When the neutral point defect V_In (next to 4 Sb) in AsIn3Sb2 (I-4m2, tetragonal) (30-site supercell) is calculated with DFT (PBEsol), the average outward displacement of the defect's nearest neighbors is -0.521 Å and the largest host-atom relaxation distance is 0.538 Å.

We ran PET-MAD-S 1.6 (machine-learned potential) on the (11-20) face of CNbTa (P3m1, trigonal) (7.8 Å thick film) and found that its specific surface energy is 3.58 J/m².